DFT results

NdFeSi [P4/nmm] was studied in r2SCAN+rVV10, where its bulk modulus equals 82 GPa.

Within r2SCAN+U, Cu2V2O7 [P-1] is found to have a total magnetic moment per atom of 0.00 μB per atom.

Ir2CuGe [Fm-3m] was studied in PBEsol, where its volume per atom equals 13.2 Å3/atom.

Hf5C4N [R-3m] was studied in r²SCAN, where its ΔH_f equals -1.29 eV atom⁻¹.

Within r²SCAN, Sm2RuSi [Amm2] (remark: 4f levels left out) is found to have a computed energy band gap of 0.00 eV.

Within RPBE, the (10-11) face of Zr2(CN2)N2 [P-3m1] is found to have a NH3 adsorption energy (RPBE) of -0.62 eV.

Ba26LaO27 [Fm-3m] was studied in r²SCAN, where its theoretical density equals 6.04 g/cm³, its energy relative to competing phases equals -1 meV/atom, its E_coh per atom equals 5.25 eV atom⁻¹ and its density of states at the Fermi level equals 0.11 per eV per atom.

The (112) face of Pt4Cu2ZnAl [P4/mmm] (slab: large) was studied in RPBE, where its DFT-RPBE adsorption energy E_ads of H equals -0.51 eV, its OH adsorption energy (RPBE) equals -0.07 eV and its E_ads(H) − E_ads(OH) (RPBE) equals -0.44 eV.

Within HSEsol, Mg8InTe6Se3 [P1] is found to have a volume per atom of 30.7 Å3/atom.

Zn3MoS4 [P-42m] was studied in HSE06, where its volume per atom equals 20.8 Å3/atom.

Gd4Pt2N [Fd-3m] was studied in r²SCAN, where its total magnetic moment per atom equals 4.26 μB per atom.

Within r2SCAN+rVV10, against HSE06's band edges, interstitial H in Li2AgAlAs2 [I-42d] is found to have a donor level below the CBM of 0.83 eV, an acceptor level above the VBM of 0.84 eV, a depth of the defect's deepest level from the nearer band edge of 0.83 eV and an E_f(H_i⁺, E_F = E_VBM) of 1.17 eV.

Within HSE06+D3, BiGaO3 [R-3] is found to have a total magnetic moment per atom of 0.00 μB per atom.

An interstitial H atom in Sc3O4F [Cc] was studied in derived from HSE06, and from the study of a defect (r2SCAN, against HSE06's band edges), where its H⁺ formation energy at the hydrogen donor level equals 1.90 eV.

Within r2SCAN+U+rVV10, Ag2Mn(CO3)2 [R-3] is found to have a total magnetic moment per atom of 0.00 μB per atom.

Within r²SCAN, zircon-type ScAsO4 [I4_1/amd] is found to have a volume per atom of 11.5 Å3/atom.

Co3NiPt4 [P4mm] was studied in r²SCAN, where its volume per atom equals 13.2 Å3/atom.

The (10-1) surface of LaPtAuSn2 [P21/m] was studied in r²SCAN (remark: perhaps lowered by a distortion), where its surface energy equals 0.96 J m-2.

The (331) face of antifluorite Na2O was studied in r²SCAN, where its surface energy equals 0.59 J m-2.

Within r²SCAN, ZnGaPS [Pmm2] is found to have a volume per atom of 19.9 Å3/atom.

Within r2SCAN+rVV10, CsCuWTe4 [I-4] is found to have a volume per atom of 34.2 Å3/atom.

Within r2SCAN+rVV10, CsAgZrTe2S [P2_1/m] is found to have a bulk modulus of 32 GPa.

Sr3Sn2Se5 [P-1] was studied in r2SCAN+rVV10, where its ΔH_f equals -1.59 eV atom⁻¹.

Y2C2Te [I41/amd] was studied in r2SCAN+rVV10, where its shear elastic modulus equals 42 GPa and its Young's modulus of elasticity equals 108 GPa.